Calculated properties

| formula | space group | functional | result |
|---|---|---|---|
| Rb₃Li₂GaMo₄O₁₆ | No. 122 | r²SCAN | root-mean-square displacement of Rb along one axis at 0 K 0.058 Å; root-mean-square displacement of Li along one axis at 0 K 0.084 Å; root-mean-square displacement of Ga along one axis at 0 K 0.045 Å; root-mean-square displacement of Mo along one axis at 0 K 0.043 Å; root-mean-square displacement of O along one axis at 0 K 0.072 Å |
| Ag₂Cr₂TiS₆ | No. 162 | r²SCAN | root-mean-square displacement of Ag along one axis at 0 K 0.059 Å; root-mean-square displacement of Cr along one axis at 0 K 0.044 Å; root-mean-square displacement of Ti along one axis at 0 K 0.055 Å; root-mean-square displacement of S along one axis at 0 K 0.051 Å |
| InSiTe3 | P-31m | r2SCAN+rVV10 | root-mean-square displacement of In along one axis at 0 K 0.046 Å; root-mean-square displacement of Si along one axis at 0 K 0.051 Å; root-mean-square displacement of Te along one axis at 0 K 0.042 Å |
| NaZn13-type BaCu₁₃ | - | r²SCAN | root-mean-square displacement of Ba along one axis at 0 K 0.037 Å; root-mean-square displacement of Cu along one axis at 0 K 0.044 Å |
| Ca₂AlGeP | No. 11 | r²SCAN | root-mean-square displacement of Ca along one axis at 0 K 0.056 Å; root-mean-square displacement of Al along one axis at 0 K 0.054 Å; root-mean-square displacement of Ge along one axis at 0 K 0.044 Å; root-mean-square displacement of P along one axis at 0 K 0.056 Å |
| rhombohedral LaOF | R-3m | r²SCAN | root-mean-square displacement of La along one axis at 0 K 0.032 Å; root-mean-square displacement of O along one axis at 0 K 0.057 Å; root-mean-square displacement of F along one axis at 0 K 0.062 Å |
| ErRhSn | No. 189 | r²SCAN | root-mean-square displacement of Er along one axis at 0 K 0.034 Å; root-mean-square displacement of Rh along one axis at 0 K 0.039 Å; root-mean-square displacement of Sn along one axis at 0 K 0.036 Å |
| LaPdGa₆ | No. 123 | r²SCAN | root-mean-square displacement of La along one axis at 0 K 0.038 Å; root-mean-square displacement of Pd along one axis at 0 K 0.039 Å; root-mean-square displacement of Ga along one axis at 0 K 0.045 Å |